First-principles data

At the DD-PBE0 on HSE06 geometries level, the Hf(Al)–Zr(Al) center in wurtzite aluminum nitride (P63mc) (charge -1, spin 1/2, about Cs symmetry, nucleus: Al with 4 N at 1.87 to 1.89 Å, 2.82 Å from the atom with the most spin, mean of 2 alike) shows a ²⁷Al quadrupolar coupling constant of -3.20 MHz and a Voronoi spin population of the atom of 0.053 electrons.
According to DD-PBE0 on HSE06 geometries, Hf on Al's site next to a vacancy of Al in α-Al2O3 (R-3c) (charge -1, spin 1/2, about C1 symmetry, nucleus: Al with 6 O at 1.85 to 1.94 Å, 1.89 Å from the atom with the most spin) has a ²⁷Al quadrupolar coupling constant of -3.79 MHz and a Voronoi spin population of the atom of -0.005 electrons.